crystal & symmetry & functional & result \\
\hline
tetragonal MoNi9Zn2 & #123 & r²SCAN & orbital-resolved DOS at EF for Mo 4d (eV⁻¹ per Mo atom) 0.59; orbital-resolved DOS at EF for Ni 3d (eV⁻¹ per Ni atom) 0.53; orbital-resolved DOS at EF for Zn 3d (eV⁻¹ per Zn atom) 0.010 \\
monoclinic AlAu3Pd & #12 & r²SCAN & orbital-resolved DOS at EF for Pd 4d (eV⁻¹ per Pd atom) 0.26; orbital-resolved DOS at EF for Au 5d (eV⁻¹ per Au atom) 0.083; orbital-resolved DOS at EF for Al 3p (eV⁻¹ per Al atom) 0.31 \\
tetragonal Al2CoFe2PtTi2 & #115 & r²SCAN & orbital-resolved DOS at EF for Ti 3d (eV⁻¹ per Ti atom) 0.24; orbital-resolved DOS at EF for Fe 3d (eV⁻¹ per Fe atom) 0.59; orbital-resolved DOS at EF for Co 3d (eV⁻¹ per Co atom) 0.26; orbital-resolved DOS at EF for Pt 5d (eV⁻¹ per Pt atom) 0.20; orbital-resolved DOS at EF for Al 3p (eV⁻¹ per Al atom) 0.15 \\
Sc4Ni2CuGa & R-3m & r²SCAN & orbital-resolved DOS at EF for Sc 3d (eV⁻¹ per Sc atom) 0.61; orbital-resolved DOS at EF for Ni 3d (eV⁻¹ per Ni atom) 0.43; orbital-resolved DOS at EF for Cu 3d (eV⁻¹ per Cu atom) 0.080; orbital-resolved DOS at EF for Ga 4s (eV⁻¹ per Ga atom) 0.032; orbital-resolved DOS at EF for Ga 4p (eV⁻¹ per Ga atom) 0.27 \\
tetragonal P2Pd2Y & #139 & r²SCAN & orbital-resolved DOS at EF for Y 4d (eV⁻¹ per Y atom) 0.30; orbital-resolved DOS at EF for Pd 4d (eV⁻¹ per Pd atom) 0.18; orbital-resolved DOS at EF for P 3p (eV⁻¹ per P atom) 0.20 \\
orthorhombic CrNi2Ru & #59 & r²SCAN & orbital-resolved DOS at EF for Cr 3d (eV⁻¹ per Cr atom) 0.73; orbital-resolved DOS at EF for Ni 3d (eV⁻¹ per Ni atom) 1.03; orbital-resolved DOS at EF for Ru 4d (eV⁻¹ per Ru atom) 0.99 \\
trigonal CoMnZn & #156 & r²SCAN & orbital-resolved DOS at EF for Mn 3d (eV⁻¹ per Mn atom) 0.83; orbital-resolved DOS at EF for Co 3d (eV⁻¹ per Co atom) 0.64; orbital-resolved DOS at EF for Zn 3d (eV⁻¹ per Zn atom) 0.015 \\
Y8Sn3GeTe4 & R-3m & r2SCAN+rVV10 & orbital-resolved DOS at EF for Te 5p (eV⁻¹ per Te atom) 0.058 \\
orthorhombic Cu2Ga3Hf2NiZr & #38 & r²SCAN & orbital-resolved DOS at EF for Hf 5d (eV⁻¹ per Hf atom) 0.58; orbital-resolved DOS at EF for Zr 4d (eV⁻¹ per Zr atom) 0.68; orbital-resolved DOS at EF for Ni 3d (eV⁻¹ per Ni atom) 0.21; orbital-resolved DOS at EF for Cu 3d (eV⁻¹ per Cu atom) 0.14; orbital-resolved DOS at EF for Ga 4s (eV⁻¹ per Ga atom) 0.008; orbital-resolved DOS at EF for Ga 4p (eV⁻¹ per Ga atom) 0.16 \\
LaY2Co & Cmcm & r²SCAN & orbital-resolved DOS at EF for La 5d (eV⁻¹ per La atom) 1.03; orbital-resolved DOS at EF for La 4f (eV⁻¹ per La atom) 0.12; orbital-resolved DOS at EF for Y 4d (eV⁻¹ per Y atom) 0.93; orbital-resolved DOS at EF for Co 3d (eV⁻¹ per Co atom) 0.49 \\
Na2Au2Si & C2/c & r²SCAN & orbital-resolved DOS at EF for Au 5d (eV⁻¹ per Au atom) 0.11; orbital-resolved DOS at EF for Si 3p (eV⁻¹ per Si atom) 0.58 \\
Ca2PtSi2 & P4/mbm & r²SCAN & orbital-resolved DOS at EF for Ca 3d (eV⁻¹ per Ca atom) 0.51; orbital-resolved DOS at EF for Pt 5d (eV⁻¹ per Pt atom) 0.16; orbital-resolved DOS at EF for Si 3p (eV⁻¹ per Si atom) 0.14 \\
cubic Fe4WZr & #216 & r²SCAN & orbital-resolved DOS at EF for Zr 4d (eV⁻¹ per Zr atom) 0.77; orbital-resolved DOS at EF for W 5d (eV⁻¹ per W atom) 2.06; orbital-resolved DOS at EF for Fe 3d (eV⁻¹ per Fe atom) 0.58 \\
tetragonal Mn3Ti5 & #123 & r²SCAN & orbital-resolved DOS at EF for Ti 3d (eV⁻¹ per Ti atom) 0.51; orbital-resolved DOS at EF for Mn 3d (eV⁻¹ per Mn atom) 0.72 \\
rhombohedral NiS8Ti4 & #166 & r²SCAN & orbital-resolved DOS at EF for Ni 3d (eV⁻¹ per Ni atom) 1.13; orbital-resolved DOS at EF for Ti 3d (eV⁻¹ per Ti atom) 1.00; orbital-resolved DOS at EF for S 3p (eV⁻¹ per S atom) 0.076 \\
monoclinic Al2Hf2Zn & #12 & r²SCAN & orbital-resolved DOS at EF for Hf 5d (eV⁻¹ per Hf atom) 0.97; orbital-resolved DOS at EF for Zn 3d (eV⁻¹ per Zn atom) 0.023; orbital-resolved DOS at EF for Al 3p (eV⁻¹ per Al atom) 0.19 \\